DFT results

Task: estimate the r²SCAN+rVV10 result for Pd3In (Pmmn).
Answer: density of states N(E) averaged over approximately EF ± 0.4 eV 0.442 states/eV per atom

Task: estimate the hybrid DFT (HSE06) result for the neutral barium vacancy (next to 3 N) in Ba6PN2 (No. 2) (36-atom simulation cell, with respect to the elemental phases) (remark: doubtful: it includes the strain energy of another functional's geometry).
Answer: ΔEf 0.74 eV

Task: estimate the DFT-PBEsol result for a neutral H interstitial in SrCeN2 (R-3m) (28-atom cell, from the pure elements).
Answer: ΔEf 0.18 eV

Q: What does r²SCAN+SOC give for the AgZrMg(100) surface (No. 129) (11.5 Å thick layer)?
A: The E_vac − EF is 3.45 eV.

Task: estimate the rVV10 result for BiYO2I2 (No. 99).
Answer: min. optical phonon freq. at Γ (imag. as negative) 48.13 cm^-1

Q: What does PBEsol+DMFT give for substitutional cadmium on the antimony site (8-fold site) in MnSrSb2 (No. 129) (on 1 of 16 sublattice sites) (remark: not the ground state)?
A: The largest local d moment surviving at long times in the paramagnet is 3.954 μ_B and the max. d-shell μ_inst is 4.032 μ_B.

Task: estimate the HISS result for the Hf2MgC(11-20) surface (No. 160) (8.1 Å thick layer).
Answer: theoretical energy band gap 0.00 eV

Task: estimate the hybrid DFT (HSE06) result for substitutional niobium on the molybdenum site (site 3 of 3) in Mo6W (No. 139) (doped with 8.33% niobium).
Answer: density of states N(E) averaged over approximately EF ± 0.4 eV 0.418 states/eV per atom